crystal, system, functional, remark, "energy of the transition state less that on the clean surface, both relative to the gas [eV]"
reaction Ru(Me-amd)2(CO)2* → Ru(CH3NC(CH3)NCH2)(Me-amd)(CO)2* + H* on Ru(0001) precovered with 7.5 O per nm², "1.59 nm² cell, Me-amd: N,N'-dimethylacetamidinate", r2SCAN+rVV10//rev-vdW-DF2, the same calculation in rev-vdW-DF2 missed its lab check on clean surfaces' barriers; the clean surface was searched harder than the layer, 1.28
reaction Ni(CH2CHCH2)(Cp)* → Ni(CH2CCH2)(Cp)* + H* on Ni-terminated δ-Ni2Si(100) (axes b < a < c) precovered with 13.4 Si per nm², 1.05 nm² surface supercell, optB88-vdW//rev-vdW-DF2, the same calculation in rev-vdW-DF2 missed its lab check on clean surfaces' barriers; the surface itself rearranges; it binds differently on the clean surface, 1.66
reaction Ir(CH2CHCHCH2)(Cp)* → Ir(CH2CHCHCH2)* + (Cp)* on Ir(111) precovered with 5.6 CO per nm², 1.61 nm² surface supercell, optB88-vdW//rev-vdW-DF2, the same calculation in rev-vdW-DF2 missed its lab check on clean surfaces' barriers; the saddle is mainly another motion than the bond's breaking; the clean surface's value is doubtful, 0.17
reaction Al(CH3CH(CH2)CH3)3* → Al(CH3CH(CH2)CH3)2* + CH3CH(CH2)CH3* on Al/Sc-terminated Al3Sc(111) precovered with 6.9 Cl per nm², 2.03 nm² surface supercell, RPBE//rev-vdW-DF2, "the layer rearranges into a higher form than its reference, and a lower one may exist; it binds differently on the clean surface", 1.07
surface reaction CH3CH2OH_ads → CH3CHOH_ads + H_ads on Mo(110) with 4.5 × 10¹⁴ cm⁻² of preadsorbed N(CH3)2, 1.12 nm² surface supercell, RPBE//rev-vdW-DF2, "the layer rearranges into a higher form than its reference, and a lower one may exist; it binds differently on the clean surface", 1.14
reaction SiH2Cl2* → SiHCl2* + H* on Si-terminated MnP-type RhSi(011) (axes b < a < c) precovered with 4.4 PF3 per nm², 1.58 nm² surface supercell, rev-vdW-DF2, this method missed its lab check on clean surfaces' barriers; it binds differently on the clean surface, 0.62
"SiH3CH3* → SiH2CH3* + H* on Cl-precovered, Si-terminated tetragonal WSi2(112) (8.0 Cl/nm²)", 1.24 nm² surface supercell, RPBE//rev-vdW-DF2, "the layer has a lower arrangement that the search missed; the surface itself rearranges; counts from the reactant's rearranged layer; the top may be too high, as its layer is in a higher form than the reactant's; may include a further rebuilding of the surface; it binds differently on the clean surface", 2.18
reaction NiCp2* → Ni(Cp)* + (Cp)* on Ni/Si-terminated NiSi(111) precovered with 3.9 I per nm², 1.54 nm² surface supercell, r2SCAN+rVV10//rev-vdW-DF2, "the same calculation in rev-vdW-DF2 missed its lab check on clean surfaces' barriers; the layer rearranges into a higher form than its reference, and a lower one may exist; DFT didn't follow the whole path; the clean surface's value is doubtful", 0.36
"AlH(CH3)2* → Al(CH3)2* + H* on O-precovered, Al-terminated RuAl(100) (16.7 O/nm²)", 1.07 nm² surface supercell, rev-vdW-DF2, "this method missed its lab check on clean surfaces' barriers; the layer has a lower arrangement that the search missed; the surface itself rearranges; the layer rearranges into a lower form than its reference; only an estimate, as no saddle converged; it binds differently on the clean surface", -1.11
reaction Co(Me-amd)2* → Co(CH3NC(CH2)NCH3)(Me-amd)* + H* on Si-terminated CoSi2(111) precovered with 16.1 Si per nm², "1.49 nm² cell, Me-amd: N,N'-dimethylacetamidinate", RPBE//rev-vdW-DF2, the clean surface was searched harder than the layer, 0.75
SiH2Cl2* → SiH2Cl* + Cl* step on a CoSi(100) slab with Co/Si termination and 0.6 iPr-dad per nm² already adsorbed, "1.56 nm² cell, iPr-dad: 1,4-diisopropyl-1,4-diazabutadiene", rev-vdW-DF2, "this method missed its lab check on clean surfaces' barriers; the barrier may be far too high, as the path may not begin at the reactant's lowest pose; the clean surface's value is doubtful; the clean surface's cell may differ in width", -0.20
reaction Rh(C2H4)2(acac)* → Rh(CH3C(O)CHC(CH2)O)(C2H4)2* + H* on Rh(111) precovered with 7.6 CO per nm², "1.57 nm² cell, acac: acetylacetonate", RPBE//rev-vdW-DF2, -, 2.23
Si3H8* → SiH3SiH2SiH2* + H* on Si-terminated C54-TiSi2(111) with preadsorbed N(CH3)2 at 3.7 nm⁻², 1.36 nm² surface supercell, r2SCAN+rVV10//rev-vdW-DF2, "the same calculation in rev-vdW-DF2 missed its lab check on clean surfaces' barriers; the surface itself rearranges; the layer rearranges into a higher form than its reference, and a lower one may exist; it binds differently on the clean surface", 1.27
"Si3H8* → SiH3SiHSiH3* + H* on Cl-precovered, Si-terminated NbSi2(10-12) (9.1 Cl/nm²)", 1.53 nm² surface supercell, rev-vdW-DF2, "this method missed its lab check on clean surfaces' barriers; the layer has a lower arrangement that the search missed; the barrier may be too high, as the path starts above the reactants' lowest state; the surface itself rearranges; the layer rearranges into a higher form than its reference, and a lower one may exist; the search may have missed a lower arrangement of the layer; may include a further rebuilding of the surface; it binds differently on the clean surface", 2.96
"SiHCl3(ads) → SiHCl2(ads) + Cl(ads) on Si-terminated IrSi(011), axes b < a < c, at an Si precoverage of 7.6 nm⁻²", 1.57 nm² surface supercell, r2SCAN+rVV10//rev-vdW-DF2, the same calculation in rev-vdW-DF2 missed its lab check on clean surfaces' barriers; the clean surface's value is doubtful; the saddle is mainly another motion than the bond's breaking, 0.37
"Si2Cl6* → SiCl2SiCl3* + Cl* on Br-precovered, Si-terminated Mo3Si(110) (5.9 Br/nm²)", 1.35 nm² surface supercell, optB88-vdW//rev-vdW-DF2, the same calculation in rev-vdW-DF2 missed its lab check on clean surfaces' barriers; DFT didn't follow the whole path; it binds differently on the clean surface; the clean surface's value is doubtful, 1.33